{"formula": "pristine (100) surface of TiN", "case": "reaction Ru(chd)(CO)3 → Ru(chd)(CO)2* + CO* (Ru(chd)(CO)3 = tricarbonyl(1,3-cyclohexadiene)ruthenium) at a full inhibitor layer of butanethiol (bound by BuSH → C4H9S* + ½ H2; 5.6 per nm²), 1.78 nm² cell", "xc": "optB88-vdW//r2SCAN+rVV10", "remark": "not checked against measurements; from a constrained structure, not a true saddle; its electronic state is in doubt; the reference layer relaxed to a lower form", "Ea from the adsorbed state [eV]": 6.89}
{"formula": "methylated amorphous SiO₂ as a model for SiOCH, with 2.8 Si–CH₃ nm⁻² and 1.4 OH nm⁻²", "case": "reaction AlH3(NMe3) → AlH3* + NMe3 (AlH3(NMe3) = trihydrido(trimethylamine)aluminium), 1.45 nm² cell", "xc": "HSE06-D3(BJ)//r2SCAN+rVV10", "remark": "r2SCAN+rVV10 missed its lab check on barriers; one patch of a glass that a learned potential made; the saddle may be that of another motion; the slab may have a lower form", "Ea from the adsorbed state [eV]": 0.89, "transition-state energy referenced to the reactants at infinite separation [eV]": 0.02}
{"formula": "non-crystalline InGaZnO₄ with 6.9 surface OH groups per square nanometer", "case": "reaction O-H* + HfCl4 → O-HfCl3* + HCl, 1.16 nm² cell", "xc": "rev-vdW-DF2//r2SCAN+rVV10", "remark": "r2SCAN+rVV10 missed its lab check on barriers; includes a rearrangement of the surface; one patch of a glass that a learned potential made; the adsorbed molecule has a nearly broken bond; the slab has a lower form", "Ea from the adsorbed state [eV]": 1.37}
{"formula": "ZnF2(110)", "case": "ligand transfer F* + SiHCl(CH3)2 → Cl* + SiHF(CH3)2, which hands Cl to a top Zn atom (originally bonded to 5 F), 1.65 nm² cell", "xc": "rev-vdW-DF2//r2SCAN+rVV10", "remark": "r2SCAN+rVV10 missed its lab check on barriers", "intrinsic activation energy (relative to the adsorbed reactant) [eV]": 0.87, "energy of the TS referenced to the separated reactants [eV]": -0.09, "ETS − E_products(ads) [eV]": 0.77}
{"formula": "hydrogen-terminated Si(110) surface", "case": "reaction H(g) + H* → H2(g) (abstraction by a radical) at a surface Si atom, 1.25 nm² cell", "xc": "r2SCAN+rVV10", "remark": "this method missed its lab check on barriers; no saddle was found", "activation barrier relative to the start of the reaction pathway [eV]": 0.00}
{"formula": "pristine Pt(111)", "case": "reaction Mo(cht)(CO)3 → Mo(cht)(CO)2* + CO* (Mo(cht)(CO)3 = tricarbonyl(cycloheptatriene)molybdenum), 1.07 nm² cell", "xc": "rev-vdW-DF2//r2SCAN+rVV10", "remark": "r2SCAN+rVV10 missed its lab check on barriers; a lower, reacted state exists; crowded by its periodic images; its electronic state is in doubt; the adsorbed molecule has a nearly broken bond", "Ea from the adsorbed state [eV]": 0.62}
{"formula": "non-crystalline HfO₂ with 6.7 surface OH groups per square nanometer", "case": "reaction O-H* + MoO2Cl2 → O-MoO2Cl* + HCl, 1.19 nm² cell", "xc": "rev-vdW-DF2//r2SCAN+rVV10", "remark": "r2SCAN+rVV10 missed its lab check on barriers; a lower path may exist; one patch of a glass that a learned potential made", "Ea from the adsorbed state [eV]": 0.70, "transition-state energy referenced to the reactants at infinite separation [eV]": -0.80}
{"formula": "amorphous Si3N4 with 4.3 NH2 and 4.3 NH per nm²", "case": "reaction N-H* + MoOF4 → N-MoF4(OH)*, 1.16 nm² cell", "xc": "optB88-vdW//r2SCAN+rVV10", "remark": "r2SCAN+rVV10 missed its lab check on barriers; a higher saddle may lie on the way; an electron probably moves on adsorption; its edge-sharing tetrahedra may be unusually reactive; one patch of a glass that a learned potential made; the saddle may be that of another motion; the slab has a lower form", "Ea from the adsorbed state [eV]": 1.24}